Simulation summary

amorphous 1:1:2 indium-gallium-zinc oxide, Zn atom (bonded to 4 O; 2.95 Å from the defect) at an O vacancy (charge +2; the missing O was bonded to 1 Ga and 3 Zn; nearest metals Zn at 2.1 Å, Zn at 2.3 Å, Ga at 2.9 Å, Zn at 2.9 Å and Zn at 3.4 Å)
functional: r2SCAN
remark: not checked against measurements; a learned potential made the glass; without the cell's charged background, about 0.2 eV higher per unit of positive charge; with the core hole its sign may differ
Zn 1s binding energy shift in the initial-state approximation, relative to the Zn mean in the pristine film: 0.07 eV
initial-state contribution to the Zn 1s binding energy shift, referenced to the same atom with no defect present: 0.14 eV